DFT results

We ran PBEsol on the calcium copper fluoride CaCuF6 (R-3, #148) (+1.6% biaxial strain in the (0001) plane, other dimensions held) and found that its lowest optical phonon at the zone centre (negative if imaginary) is 95.64 cm⁻¹.
When the Nb-Mo-Au compound Nb2MoAu2 (I4/mmm, #139) is calculated with r²SCAN, the resistivity at 300 K is 34.7 μΩ cm.
As measured, unstrained HfN (B1 (NaCl), Fm-3m) has a = 4.524 Å. As measured, unstrained HfN (Fm-3m) has a density of 14 g/cm³ (theoretical density). We ran r²SCAN on delta-hafnium mononitride (-1.2% uniaxial strain along [111]) and found that its lattice constant a is 4.518 Å, its density is 13.87 g/cm³, its mean distance to the nearest neighbour is 2.259 Å, its shortest distance from Hf to its first shell of neighbours is 2.259 Å, its longest distance from Hf to its first shell of neighbours is 2.259 Å and its mean transverse strain is 0.359 %.
We ran r²SCAN on In2Al2N3As (Cm, #8) (on the lattice of In2Al2N3P) and found that its lowest optical phonon at the zone centre (negative if imaginary) is 81.72 cm⁻¹.
When the lanthanum bismuth gallium oxide LaBiGa2O6 (R3, #146) is calculated with PBEsol, the bulk modulus is 153 GPa.
When the palladium tin telluride PdSnTe (F-43m, #216) is calculated with AM05, the energy of formation is -0.35 eV per atom.
When the Nb-Co-Mo compound NbCoMo4 (Cmm2, #35) is calculated with HSE06, the calculated band gap is 0.00 eV.
We ran r²SCAN on the Zr-Pd-In compound ZrPd2In (P63/mmc, #194) and found that its lattice constant a is 4.497 Å, its lattice constant c is 8.486 Å, its density is 9.363 g/cm³ and its mean distance to the nearest neighbour is 2.745 Å.
We ran r²SCAN on CuInSSe (I212121, #24) (-1.5% uniaxial strain along [001]) (remark: without LO-TO splitting) and found that its top optical phonon is 300 cm⁻¹.
We ran PBEsol+DMFT on CsPdO6Br (P312) and found that its largest lasting moment of a d shell in the paramagnet is 0.000 μB and its largest instantaneous moment of a d shell is 1.123 μB.
We ran PBEsol on Zn3Sn2SiP6 (C2, #5) and found that its hole mass (harmonic mean over directions) is 0.190 m_e.
When the rubidium potassium indium bromide Rb2KInBr4 (P2/m, #10) is calculated with MACE-MPA-0 (machine-learned potential), the energy of formation is -1.61 eV per atom.